Mo diffusion along the Σ3 (111)[1-10] symmetric tilt grain boundary in fcc Rh
functional: DFT (PBEsol)
remark: the same calculation in r2SCAN missed its lab check
Em of the Mo–vacancy complex on Rh sites, ∥ [1-10]: 2.07 eV
Em of the Mo–vacancy complex on Rh sites, ∥ [11-2]: 2.07 eV

SiH4* dissociation to SiH3* + H* over Si-precovered, Si-terminated tetragonal WSi2(112) (14.5 adatoms/nm²), surface cell area 1.24 nm²
functional: harmonic transition-state theory on RPBE//rev-vdW-DF2
remark: the surface itself rearranges; the layer rearranges into a lower form than its reference; an adsorbed state may be short-lived; the search may have missed a lower arrangement of the layer
lg(k_fwd/s⁻¹) at 200 °C: 5.8
lg(k_fwd/s⁻¹) at 300 °C: 6.7
lg(k_fwd/s⁻¹) at 400 °C: 7.3